crystal & space group & case & theory & remark & result \\
\hline
beryllium–chromium neutral-atom pair in isolation & - & lowest-energy spin-unrestricted solution found & scalar-relativistic r2SCAN & spin-contaminated, so the true ground state's may differ & net number of unpaired electrons at 0.45 Å 0.00; net number of unpaired electrons at 0.5 Å 0.00; net number of unpaired electrons at 0.6 Å 0.00; net number of unpaired electrons at 0.7 Å 0.00; net number of unpaired electrons at 0.8 Å 0.00; net number of unpaired electrons at 0.9 Å 0.00 \\
IGZO & R3m & ordered structural model, O site with 1 Ga and 3 Zn nearest neighbors & GGA-PBEsol & - & shortest O–Ga interatomic distance 1.97 Å; k_stretch(O–Ga) for the nearest Ga 4.8 eV/Å²; shortest O–Zn distance around O (×3) 2.00 Å; spring constant along the O–Zn axis for each of the 3 nearest Zn atoms 4.7 eV/Å² \\